Simulation summary

Q: What does DFT-LDA give for tetragonal AlNi (P4/mmm) (remark: doubtful: it includes the strain energy of another functional's geometry)?
A: The mixing energy relative to Ni and Al in the Fm-3m structure is -708.0 meV/atom.